First-principles data

r2SCAN predicts that a neutral Au vacancy (next to 4 In and 4 Sn) in Au3In4Sn2 in I-4m2 (45-atom cell) has a D(E) averaged from about 0.4 eV below to about 0.4 eV above EF of 0.357 states/eV per atom. r2SCAN gives Ti4IrAg in #123 a D(E) averaged from about 0.4 eV below to about 0.4 eV above EF of 0.514 states/eV per atom. HSE06 predicts that Zr-site Nb (13-fold site) in Zr3Ge in #82 (8.33% Nb doping) has a D(E) averaged from about 0.4 eV below to about 0.4 eV above EF of 0.688 states/eV per atom. HSE06 predicts that HfRh4Zn2Si in #123 has a D(E) averaged from about 0.4 eV below to about 0.4 eV above EF of 0.181 states/eV per atom. HSE06 predicts that LaCu2Sb2 in #67 has a D(E) averaged from about 0.4 eV below to about 0.4 eV above EF of 0.223 states/eV per atom. BLYP gives HfZr3Ta2W2Si4 in #6 a D(E) averaged from about 0.4 eV below to about 0.4 eV above EF of 0.315 states/eV per atom. r2SCAN+SOC predicts that Ti3Co2Cu3 in #189 has a D(E) averaged from about 0.4 eV below to about 0.4 eV above EF of 0.629 states/eV per atom. PBEsol gives CsCl-type VRu a D(E) averaged from about 0.4 eV below to about 0.4 eV above EF of 1.645 states/eV per atom. r2SCAN-L predicts that Zr6RuIn2 in #189 has a D(E) averaged from about 0.4 eV below to about 0.4 eV above EF of 1.121 states/eV per atom. r2SCAN predicts that CaMgLa4Zn6 in #139 has a D(E) averaged from about 0.4 eV below to about 0.4 eV above EF of 0.756 states/eV per atom and an alloy formation enthalpy from the P4/mmm parent compounds CaLa2Zn3 and MgLa2Zn3 of -5.313 meV per atom. HISS predicts that Mg-site Ca in MgSc3Ni2 in #123 (11.1% Ca doping) has a D(E) averaged from about 0.4 eV below to about 0.4 eV above EF of 0.461 states/eV per atom. MVS predicts that Hf3CdHg2Ga6 in #12 has a D(E) averaged from about 0.4 eV below to about 0.4 eV above EF of 0.293 states/eV per atom. HSE12s gives In-site Pb (next to 2 Hg and 4 Te) in In2HgTe2 in #2 (on 1 of 12 sublattice sites) a D(E) averaged from about 0.4 eV below to about 0.4 eV above EF of 0.305 states/eV per atom. r2SCAN gives Sc-site Re in NaCl-type ScSe (25% Re doping) a D(E) averaged from about 0.4 eV below to about 0.4 eV above EF of 0.548 states/eV per atom. PBEsol gives Ni-site Pt (next to 4 Al, 4 Ni, 2 Ru and 4 Ti) in Ti2Ru3Ni2Al3 in #99 (on 1 of 8 sublattice sites) a D(E) averaged from about 0.4 eV below to about 0.4 eV above EF of 0.405 states/eV per atom. BEEF-vdW predicts that Os substituting for Fe in MnFeGe in Pmmn (1 in 8) has a D(E) averaged from about 0.4 eV below to about 0.4 eV above EF of 0.631 states/eV per atom, a spin polarization near the Fermi level of -40.82 %, a total spin magnetic moment of the cell of 39.65 μB and a maximum site-projected spin moment of 3.098 μB. SOGGA gives LaRh2P2 in #69 a D(E) averaged from about 0.4 eV below to about 0.4 eV above EF of 0.406 states/eV per atom. HSE06 gives Br substituting for Te (site 2 of 7) in HfPd3Te7Se in P3m1 (1 in 21) a D(E) averaged from about 0.4 eV below to about 0.4 eV above EF of 0.319 states/eV per atom. r2SCAN gives Nb substituting for Sc (next to 10 Al and 3 Cu) in Sc2PdCuAl4 in Amm2 (1 in 8) a D(E) averaged from about 0.4 eV below to about 0.4 eV above EF of 0.372 states/eV per atom. r2SCAN+rVV10 predicts that Ni-site Fe (site 1 of 4) in Ti4Ni4Ge3Si in #6 (on 1 of 8 sublattice sites) has a D(E) averaged from about 0.4 eV below to about 0.4 eV above EF of 0.535 states/eV per atom, a spin polarization near the Fermi level of -12.22 %, a total spin magnetic moment of the cell of 1.751 μB and a maximum site-projected spin moment of 2.213 μB. optB88-vdW predicts that Ta-site Ba in theta-TaN (on 1 of 18 sublattice sites) has a D(E) averaged from about 0.4 eV below to about 0.4 eV above EF of 0.200 states/eV per atom. r2SCAN-L predicts that A15 Cr3Si has a D(E) averaged from about 0.4 eV below to about 0.4 eV above EF of 0.698 states/eV per atom. r2SCAN gives Mn2Ge in #194 a D(E) averaged from about 0.4 eV below to about 0.4 eV above EF of 0.540 states/eV per atom, a spin polarization near the Fermi level of -23.66 % and a maximum site-projected spin moment of 3.465 μB. r2SCAN-L predicts that Te-site Se in Pd7GaAs2Te2 in #139 (on 1 of 4 sublattice sites) has a D(E) averaged from about 0.4 eV below to about 0.4 eV above EF of 0.358 states/eV per atom.